Q: What does r²SCAN+SOC give for Y5Ru4Ga (P4/mmm) (remark: doubtful: it includes the strain energy of another functional's geometry)?
A: The E_f is -0.41 eV atom⁻¹.

Q: What does r2SCAN give for Cu2ZnSiS2Te2 (Fmm2)?
A: The E_f is -0.39 eV atom⁻¹.

Q: What does MACE-MPA-0 (machine-learned potential) give for ZrTi3MoC4 (Cm)?
A: The E_f is -0.70 eV atom⁻¹.

Q: What does LDA give for Zr2Co3Al (P63/mmc) (remark: doubtful: it includes the strain energy of another functional's geometry)?
A: The E_f is -0.47 eV atom⁻¹.

Q: What does HSE06 give for Ca7Pd2Au2 (Imm2) (remark: doubtful: it includes the strain energy of another functional's geometry)?
A: The E_f is -0.61 eV atom⁻¹.

Task: estimate the PBEsol result for Ag9In5 (P3m1).
Answer: E_f 0.06 eV atom⁻¹

Q: What does r2SCAN give for FeCo6Ga5 (Cmmm) (remark: doubtful: it includes the strain energy of another functional's geometry)?
A: The E_f is -0.19 eV atom⁻¹.

Q: What does SevenNet-l3i5 (machine-learned potential) give for Cs2AgCuCl6 (I4/mmm)?
A: The E_f is -1.16 eV atom⁻¹.